{"formula": "layered hexagonal phase of GaN containing zinc at 12.5% and tungsten at 4.17% of the cation sites, constrained to stay flat", "case": "zero stress, one Ga₄₀Zn₆W₂N₄₈ special quasirandom structure (SQS)", "xc": "HSE06 on r²SCAN+rVV10 geometries", "remark": "not checked against measurements", "ΔE relative to wurtzite [meV per formula unit]": 370.2}
{"formula": "cubic N1 W1", "sg": "Pm3̄m, #221", "case": "one O atom captured by the N monovacancy, vacancy creation plus O insertion beside 4 W, H₂O dissociating to supply O and give off H₂, removed N at the pure element's chemical potential", "xc": "PBEsol on rescaled r²SCAN geometries", "remark": "not checked against measurements", "dissolution energy neglecting zero-point vibrations [eV]": 0.62, "ZPE-corrected solution energy (ZPE from r2SCAN) [eV]": 0.41}
{"formula": "Mg3CdTe4", "sg": "P-43m", "case": "interstitial Cr, an ordered alloy", "xc": "r²SCAN+rVV10", "remark": "a lower state may be missing", "N_unpaired (q = +2)": 4, "N_unpaired (q = +1)": 5, "N_unpaired (q = 0)": 4, "on-site magnetic moment of Cr in the +2 charge state, integrated over the PAW sphere [μ_B]": 3.43, "on-site magnetic moment of Cr in the +1 charge state, integrated over the PAW sphere [μ_B]": 3.77, "on-site magnetic moment of Cr in the 0 charge state, integrated over the PAW sphere [μ_B]": 3.62}
{"formula": "a Si dangling bond (backed by two Si and one O) with added O near the interface of HfO2/SiO2 on Si(001)", "case": "0.5 Å into the Si from interface 4, the lower (001) face of Si against SiO2", "xc": "HISS", "remark": "one site in one model; the site was built around H, so may be tight; a lower structure may be missing; the passivant also bonds to other atoms; includes a wider rearrangement of the stack; not checked against measurements", "defect passivation energy with chemical potentials set by O₂ molecules (Fermi energy at Si midgap, negative if exothermic) [eV]": -3.57, "reaction energy for defect + H₂O → passivated defect + H₂ (negative if exothermic), Fermi level at midgap of Si [eV]": -0.81}
{"formula": "amorphous mixed oxide of indium, gallium and zinc in the atomic proportions 1:4:1", "case": "O atom (bonded to 3 Ga; 2.94 Å from the defect) at an O vacancy (charge 0; the missing O was bonded to 3 Ga; nearest metals Ga at 2.2 Å, Ga at 2.3 Å, Ga at 2.3 Å, Zn at 2.8 Å and Ga at 3.1 Å)", "xc": "HSE06 on r²SCAN geometries", "remark": "such values missed their lab check; a learned potential made the glass; includes a lasting rearrangement of the glass", "¹⁷O quadrupolar coupling constant C_Q [MHz]": 6.47}
{"formula": "ordered Hf₀.₅Zr₀.₅O₂", "sg": "Pc, #7", "case": "Al_Hf-N_O associate, polar orthorhombic phase, Hf and Zr in alternate (001) planes, charge -1, spin 1/2, on the O site with 2 Hf and 1 Zr at a mean 2.11 Å, about C1 symmetry, nucleus: Zr with 6 O at 2.01 to 2.34 Å and 1 N at 2.25 Å, 2.25 Å from the atom with the most spin", "xc": "r²SCAN on HSE06 geometries", "remark": "this charge is never the stable one; the isotropic part lacks core polarization; in a test radical the isotropic part was over 25% off the all-electron value", "anisotropic component (A∥ − A_iso)/2 of the ⁹¹Zr hyperfine tensor [MHz]": -1.02}
{"formula": "wurtzite GaN", "sg": "P63mc", "case": "S on N's site next to a vacancy of Ga, charge +1, spin 3/2, about C3v symmetry, nucleus: N with 4 Ga at 1.94 to 1.96 Å, 2.98 Å from the atom with the most spin, mean of 6 alike", "xc": "PBEsol on HSE06 geometries", "remark": "the ground state is unsure", "¹⁴N isotropic hyperfine coupling constant [MHz]": 1.01, "¹⁴N anisotropic hyperfine constant b (A∥ = a + 2b) [MHz]": 0.89, "CQ(¹⁴N) [MHz]": -0.09, "spin density integrated over the atom's Voronoi cell [electrons]": 0.050}
{"formula": "hydroxylated (001) surface of monoclinic HfO₂ with 7.6 bridging OH groups per nm²", "case": "C atom (bonded to H and 2 C) of intact adsorbed acetylacetone (enol), at a coverage of 0.95/nm²", "xc": "HSE06 ΔSCF on r²SCAN+rVV10 geometries", "remark": "not checked against measurements; at best metastable, as a reacted form is lower", "shift in carbon 1s binding energy from that of carbon bonded to hydrogen and 2 carbon atoms in acetylacetone vapour [eV]": -0.30}
{"formula": "trigonal Al3 Ni2", "sg": "P3̄m1, #164", "case": "Ca diffusion via vacancies, at a Ni lattice site with a paired Ni vacancy, rich limits bounded by the pure elements or by spontaneously forming vacancies, no competing compounds included", "xc": "RPBE on r²SCAN geometries", "remark": "the same calculation in r2SCAN missed its lab check; an upper bound; diffusion in real samples may be far faster", "Q with thermal equilibrium vacancies (Ni-rich limit) [eV]": 2.60, "Q with thermal equilibrium vacancies (Al-rich limit) [eV]": 1.11}
{"formula": "α-cristobalite SiO₂ cut along the (101) plane and hydroxylated to 4.9 Q³ Si–OH groups per nm²", "case": "etch step (*O)SiF3 + HCl(g) + NH3(g) → *OH + NH3(g) + SiClF3(g) (HCl breaking the last Si-O back bond, with NH3 as the proton's relay; once the site has reacted with 2 HF), 1.63 nm² slab model", "xc": "HSE06-D3(BJ)//r²SCAN+rVV10", "remark": "r2SCAN+rVV10 missed its lab check on barriers; a higher saddle may lie on the way; the saddle covers only a later part of the step", "transition state energy ETS referenced to the free reactants [eV]": -0.35}
{"formula": "hydrolysis of the Si–N bond in the silicon nitride cluster model SiF₃-NHSi(OH)₃ by water in aqueous solution", "case": "extra explicit H2O: 3, medium: pure water, mechanism: associative", "xc": "PBE0-D3(BJ)/SMD//B3LYP-D4", "remark": "this method missed its lab check; in ωB97M-V/SMD it lies below a neighboring minimum, so is no barrier from that side", "ΔG of TS2 vs. separated reactants (H transfer, 25 °C) [kJ/mol]": 0.9}
{"formula": "initially bare cubic TaN(100), after replacing 1.3 N per nm² by 2 O each", "case": "0.77 nm² cell", "xc": "r²SCAN+rVV10", "remark": "a rebuilt layer, which a real surface needn't reach; r2SCAN+rVV10's magnetism here may be an artefact; the starting surface has a lower form", "avg. Bader partial charge prior to modification, surface Ta binding 1 added O [e]": 1.90, "mean net atomic charge (Bader) after modification, surface Ta with 1 added O neighbours [e]": 2.53, "mean Ta–N back-bond length before modification, for back bonds that stay intact, surface Ta bonded to 1 of the added O [angstrom]": 2.203, "mean bond distance from surface Ta carrying 1 added O to its back-bonded N neighbours, intact bonds, after modification [angstrom]": 1.943}
{"formula": "Pb/1H-MoS₂ free-standing monolayer with a four-S vacancy cluster made of two adjacent empty columns (one Pb atom)", "xc": "r²SCAN+rVV10", "remark": "this method missed its lab check", "binding energy at the most stable site, relative to the free atom (positive = bound) [eV]": 3.51, "energy at the penetration transition state, referenced to the free atom [eV]": -0.10, "relative energy of the deepest site (zero: Pb atom in its bulk) [eV]": -0.41, "transition-state energy of through-layer migration, bulk lead as reference [eV]": 3.00, "most favourable site energy, adatom on the perfect sheet taken as zero [eV]": -2.39, "saddle-point energy for permeation through the sheet, relative to an adatom on the pristine sheet [eV]": 1.02}
{"formula": "reaction TiCpCl3* + H* → TiCpCl2* + HCl* on Al-terminated γ-TiAl(110) precovered with 6.6 H per nm²", "case": "lateral cell area: 1.37 nm²", "xc": "harmonic transition-state theory on RPBE//rev-vdW-DF2", "remark": "the layer rearranges into a lower form than its reference; the layer has a lower arrangement that the search missed; the path's real top is probably higher; only an estimate, as no saddle converged; may be too fast, as any rise to the separated fragments isn't counted", "log10 of the forward rate constant in s⁻¹ at 200 °C, per site at unit coverages": -1.8, "log10 of the forward rate constant in s⁻¹ at 300 °C, per site at unit coverages": 1.1, "log10 of the forward rate constant in s⁻¹ at 400 °C, per site at unit coverages": 3.2}
{"formula": "cubic C", "sg": "Fd3̄m, #227", "case": "Mg_C-V_C associate, net magnetization 1 μB (q = +1), 0 μB (q = 0)", "xc": "HSE", "remark": "the spin is unsure; may be a broken-symmetry spin state; such energies were too low in their lab check", "vertical emission energy for radiative electron capture at charge state +1 [eV]": 4.80, "vertical electron photoionization energy of the defect in charge state 0 [eV]": 5.05, "vertical PL energy, valence band hole captured by the defect at q = 0 [eV]": 0.24, "Franck-Condon photoionization energy for hole release from charge +1 [eV]": 0.50}
{"formula": "non-crystalline In-Zn oxide of metal composition In:Zn = 1:3", "case": "O atom (bonded to 1 In and 3 Zn at 1.93 to 2.12 Å), undefected host, quenched structure no. 6", "xc": "LAK on r²SCAN geometries", "remark": "such values missed their lab check; a learned potential made the glass", "¹⁷O quadrupolar coupling constant C_Q [MHz]": 2.03}
{"formula": "amorphous form of Ga₂O₃", "case": "O atom (bonded to 4 Ga; to 3 Ga without the defect; 3.77 Å from the defect) at an O vacancy with one H 2.4 Å away (charge -1; as H on metal; the missing O was bonded to 4 Ga; the metals nearest to the vacant site are Ga at 1.2 Å, Ga at 1.5 Å, Ga at 3.2 Å, Ga at 3.4 Å and Ga at 3.4 Å)", "xc": "r²SCAN", "remark": "such values missed their lab check; a learned potential made the glass; metals trap two of the electrons", "¹⁷O quadrupolar coupling constant C_Q [MHz]": 2.75, "η (EFG)": 0.23}
{"formula": "reaction Mo(CH2CHCH2)Cp(CO)* → MoCp(CO)* + CH2CHCH2* on Mo(321)", "xc": "harmonic transition-state theory on RPBE//rev-vdW-DF2", "remark": "an adsorbate's ring lies on the surface, and has nearly left its metal", "log10 of the forward rate constant in s⁻¹ at 200 °C": 8.7, "log10 of the forward rate constant in s⁻¹ at 300 °C": 9.5, "log10 of the forward rate constant in s⁻¹ at 400 °C": 10.1}
{"formula": "alpha-Al₂O₃", "sg": "R3̄c, #167", "case": "Hf_Al-Hᵢ associate, charge -1, spin 1/2, about C1 symmetry, nucleus: Hf with 1 H at 1.76 Å and 6 O at 2.07 to 2.21 Å, part of the defect and with the most spin", "xc": "r²SCAN on HSE06 geometries", "remark": "hardly checked against measurements for such a metal; the orbital term is left out, and may be large; the isotropic part lacks core polarization", "isotropic hyperfine coupling constant of ¹⁷⁷Hf [MHz]": -80.9, "¹⁷⁷Hf dipolar HFC A_dip (A∥ = A_iso + 2A_dip) [MHz]": 15.4}
{"formula": "bare, unpassivated (001) surface of the C54 polymorph of TiSi₂", "case": "surface Si atom (bonded to 4 Ti and Si, and to Ru of the adsorbate; level with the adsorbate-free surface's top heavy atom) beside intact adsorbed RuCp2, at a coverage of 0.64/nm²", "xc": "RPBE ΔSCF on r²SCAN+rVV10 geometries", "remark": "its lab check passed, but had no case like this; the thin slab distorts; the surface is metastable, as it has a lower form; partly dissociated, with a bond stretched by over 18%; a bond of the surface opens", "Si 2p3/2 binding energy (referenced to the Fermi level, calibrated to one measured line) [eV]": 99.11, "ΔBE(Si 2p3/2) vs. the substrate peak [eV]": 0.03}
{"formula": "adsorbed HCOOH → adsorbed HCOO + adsorbed H on Ir(111) bearing 2.5 Me-amd ligands per nm²", "case": "1.61 nm² cell, Me-amd: N,N'-dimethylacetamidinate", "xc": "r²SCAN+rVV10//rev-vdW-DF2", "remark": "not checked against measurements", "surface reaction energy ΔE, each adsorbate in its own cell [eV]": -0.78}
{"formula": "oxygen vacancy (V_O) close to the interface between amorphous La₂O₃ and amorphous SiO₂", "case": "at a depth of 5.8 Å in amorphous La₂O₃ from interface 2, 3-fold coordinated by La", "xc": "HISS", "remark": "one site in one model; the glass itself may hold the carrier; a lower structure may be missing; the same calculation in HSE06 missed its lab check", "trap energy ET − EV for the +2/+1 transition, with respect to the a-La₂O₃ valence band [eV]": 4.41}
{"formula": "SiH₂CH₃ on CH₃-covered, Si-terminated TaSi₂(101̄2) (CH₃ coverage 7.9 nm⁻²)", "case": "lateral cell area: 1.53 nm²", "xc": "rev-vdW-DF2", "remark": "this method missed its lab check on clean surfaces; the surface itself rearranges; the layer rearranges into a higher form than its reference, and a lower one may exist; an adsorbed state may be short-lived; the layer has a lower arrangement that the search missed", "formation energy w.r.t. CH₄(g) + SiH₄(g) + H₂(g) [eV]": 0.36, "weakening of adsorption relative to the clean surface (positive if weaker) [eV]": 1.20}
{"formula": "gaseous BCl3(PH3)", "case": "name: trichloro(phosphine)boron", "xc": "binary-encounter-Bethe (BEB) theory on G0W0 levels//ωB97X-D3(BJ)", "remark": "not checked against measurements", "electron-impact TICS at 12 eV [Å²]": 0.539, "electron-impact TICS at 15 eV [Å²]": 2.78, "electron-impact TICS at 20 eV [Å²]": 6.98, "electron-impact TICS at 30 eV [Å²]": 12.6, "electron-impact TICS at 50 eV [Å²]": 16.8, "electron-impact TICS at 70 eV [Å²]": 17.3}
{"formula": "polar orthorhombic (Pca21) ZrO2 with Y on 12.5% of the cation sites and compensating vacancies on 3.12% of the O sites", "case": "(001) film at +2% biaxial strain, one quasi-random Zr28Y4O62 cell, lowest unconstrained path found for polarization reversal in 32 formula units", "xc": "HSE06 on r²SCAN+rVV10 geometries", "remark": "a more distorted form of the stress-free polar phase is lower", "computed bandgap energy (at the transition state) [eV]": 4.87}
{"formula": "SiCl₃N(C(CH₃)(NCH₃))(CH₃)* → Me-amd* + SiCl₃* on the Co/Si-terminated CoSi₂(110) surface", "case": "Me-amd: N,N'-dimethylacetamidinate", "xc": "optB88-vdW//rev-vdW-DF2", "remark": "not checked against measurements; a lower, chelated state may have been missed", "surface reaction energy ΔE, each adsorbate in its own cell [eV]": -1.45}
{"formula": "the aqueous equilibrium [TaO(OH)3(H2O)2] + C6H15NO3 ⇌ [Ta(C6H12NO3)(OH)2] + 4 H2O", "case": "ligand, in any protonation state: triethanolamine", "xc": "ωB97M-V/SMD//B3LYP-D4 with no outer waters", "remark": "not checked against measurements, and ωB97M-V/SMD's mean absolute error on binding constants is 9.3 log units", "log K value for the reaction at 25 °C": 15.0, "ΔrG⦵(25 °C) [kJ/mol]": -85.9}
{"formula": "single Au atom adsorbed on W(110) at a biaxial strain of −3%", "xc": "RPBE", "remark": "the same calculation in r2SCAN+rVV10 missed its lab check on metal adatoms", "Ead, free-atom reference (negative for exothermic adsorption) [eV]": -3.116}
{"formula": "Si₀.₅Ge₀.₅(100) (2×1), H-capped on every dimer atom, with 3.3 nm⁻² of extra O added", "case": "recoil ejection of SiH from the surface, simulated at 0 K in a 1.22 nm² cell, one trajectory: SiH (1 Si-Ge and 2 Si-O bonds to the surface, Si 1.36 Å below the highest atom) kicked as a whole along the outward normal with 15.58 eV", "xc": "r²SCAN molecular dynamics", "vertical displacement of SiH at 5.35 fs [angstrom]": 0.53, "vertical displacement of SiH at 11.46 fs [angstrom]": 1.06, "vertical displacement of SiH at 17.97 fs [angstrom]": 1.53, "vertical displacement of SiH at 26.84 fs [angstrom]": 2.04, "vertical displacement of SiH at 37.93 fs [angstrom]": 2.56, "vertical displacement of SiH at 49.78 fs [angstrom]": 3.01}
{"formula": "amorphous BN with sp² bonding", "case": "reaction B-N + HCl → B-Cl + H-N of one molecule with one B-N bond, for one 1.44 Å B–N bond chosen for its low-energy transition state, attacked B coordinated by 3 N, leaving N by 3 B, B–N–B angles 106° and 112° to that bond", "xc": "r²SCAN+rVV10", "remark": "the glass is a bond-switching model", "computed zone-centre energy gap of the cell prior to the molecule's arrival [eV]": 2.40, "computed Γ-point band gap of the supercell in the pre-reaction complex [eV]": 2.39, "computed Eg(Γ) of the product cell [eV]": 2.39}
{"formula": "GaP", "sg": "F-43m", "case": "cleavage on the (111) plane, cut between atomic planes 2.36 Å apart, with Ga outermost on one side and P on the other", "xc": "r²SCAN", "cohesive stress at a rigid separation of 0.15 Å [GPa]": 11.4, "cohesive stress at a rigid separation of 0.3 Å [GPa]": 17.3, "cohesive stress at a rigid separation of 0.45 Å [GPa]": 20.1, "cohesive stress at a rigid separation of 0.6 Å [GPa]": 20.8, "cohesive stress at a rigid separation of 0.8 Å [GPa]": 20.0, "cohesive stress at a rigid separation of 1.05 Å [GPa]": 17.6}
{"formula": "Ga7AlAs8", "sg": "F-43m", "case": "Bi on As's site, an ordered alloy, on the 16e site with 4 Ga neighbours at a mean 2.46 Å", "xc": "HSE", "only thermodynamically stable charge state [e]": 0.00}